Computed values

optB88-vdW//rev-vdW-DF2 predicts that Ru(C2H5)Cp(CO)2 adsorbed on Ru(0001) precovered with 7.5 CO per nm² (1.59 nm² cell) (remark: the same calculation in rev-vdW-DF2 missed its lab check on clean surfaces) has an adsorption energy (negative if bound) of -2.29 eV and a change in adsorption energy from the clean surface (positive if weaker) of 0.35 eV.